Calculated properties

Q: What does RPA@r2SCAN give for Re9CN2 in P-62m?
A: The enthalpy of mixing ΔH_mix from the P-6m2 end members Re3N and Re3C is 11.14 meV atom⁻¹.